Calculated properties

tetragonal AgLa2NV (space group P4/mmm, tetragonal)
functional: r2SCAN
Ag 4d orbital occupancy per atom: 9.7
occupied Ag 4d band centre relative to E_F: -4.95 eV
N 2p orbital occupancy per atom: 4.1
occupied N 2p band centre relative to E_F: -3.91 eV

tetragonal BiGdO8V2 (space group I-4m2, tetragonal)
functional: r2SCAN
Gd 5d orbital occupancy per atom: 1.1
normalized first moment of the occupied Gd 5d projected density of states about the VBM: -2.86 eV
Gd 4f orbital occupancy per atom: 7.1
normalized first moment of the occupied Gd 4f projected density of states about the VBM: -2.42 eV
Bi 6s orbital occupancy per atom: 1.8
normalized first moment of the occupied Bi 6s projected density of states about the VBM: -7.41 eV